* C7H2N2S2F3 (space group P-1), wavelength: 589: HSE06 with independent particles, at long wavelengths HSE06 independent-particle refractive index in the long-wavelength limit 2.01, zero-frequency IPA birefringence from the HSE06 band structure 0.133
* brownmillerite (tetracalcium aluminoferrite), wavelength: 589: HSE06 with independent particles, at long wavelengths HSE06 independent-particle refractive index in the long-wavelength limit 1.86, zero-frequency IPA birefringence from the HSE06 band structure 0.087 [measured: refractive index = 1.98]